First-principles data

Compound  Theory  Remark  Result
R-3 Ba2BiSbO6(10-14) on P-4m2 CdZnTe2(112) [zincblende (110)]  r²SCAN+rVV10 with HSE06 band edges  this method missed its lab check  conduction-band edge of Ba2BiSbO6 above that of CdZnTe2 -0.24 eV
lanthanum oxyorthosilicate (010) on bismuth trifluoride (100)  r²SCAN+rVV10 with HSE06 band edges  this method missed its lab check  conduction-band edge of La2SiO5 above that of BiF3 1.92 eV
Ia-3 In2O3(100) on Fm-3m PbTe(100)  r²SCAN+rVV10 with HSE06 band edges  this method missed its lab check  conduction-band edge of In2O3 above that of PbTe -0.43 eV
tantalum pentoxide (100) on BiAlO3 (11-20)  r²SCAN+rVV10 with HSE06 band edges  this method missed its lab check  conduction-band edge of Ta2O5 above that of BiAlO3 0.58 eV
zinc monoantimonide (100) on tetragonal lead titanate (100)  r²SCAN+rVV10 with HSE06 band edges  this method missed its lab check  conduction-band edge of ZnSb above that of PbTiO3 -1.39 eV
Fm-3m PbSe(111) on R3m InGaZnO4(11-20)  r²SCAN+rVV10 with HSE06 band edges  this method missed its lab check  conduction-band edge of PbSe above that of InGaZnO4 -0.43 eV
SrMg2Bi2 (0001) on bismuth tantalate (010)  r²SCAN+rVV10 with HSE06 band edges  this method missed its lab check  conduction-band edge of SrMg2Bi2 above that of BiTaO4 -0.33 eV
GST124 (0001) on lutetium pyrosilicate (010)  r²SCAN+rVV10 with HSE06 band edges  this method missed its lab check  conduction-band edge of GeSb2Te4 above that of Lu2Si2O7 -4.30 eV
P4/nmm BiOCl(001) on P63/mmc CuScO2(11-20)  r²SCAN+rVV10 with HSE06 band edges  this method missed its lab check  conduction-band edge of BiOCl above that of CuScO2 -3.29 eV
praseodymium nitride (100) on CaAgAs (10-10)  r²SCAN+rVV10 with HSE06 band edges  4f levels left out; this method missed its lab check  conduction-band edge of PrN above that of CaAgAs -0.52 eV
R-3m Al4C3(0001) on P21/c Bi2O3(010)  r²SCAN+rVV10 with HSE06 band edges  this method missed its lab check  conduction-band edge of Al4C3 above that of Bi2O3 0.42 eV
GST124 (0001) on MgO2H2 (0001)  r²SCAN+rVV10 with HSE06 band edges  this method missed its lab check  conduction-band edge of GeSb2Te4 above that of MgO2H2 -5.12 eV
GST124 (0001) on calcium iodide (0001)  r²SCAN+rVV10 with HSE06 band edges  this method missed its lab check  conduction-band edge of GeSb2Te4 above that of CaI2 -1.97 eV
bismuth sulfide (100) on Ga2AsP (100) [zincblende (110)]  r²SCAN+rVV10 with HSE06 band edges  -  conduction-band edge of Bi2S3 above that of Ga2AsP -1.63 eV
Fm-3m Cs2TeBr6(111) on I4/mmm Bi2O2Se(101)  r²SCAN+rVV10 with HSE06 band edges  -  conduction-band edge of Cs2TeBr6 above that of Bi2O2Se 0.20 eV
P-62m CaAgAs(10-10) on P63/mmc MoS2(0001)  r²SCAN+rVV10 with HSE06 band edges  this method missed its lab check  conduction-band edge of CaAgAs above that of MoS2 -0.24 eV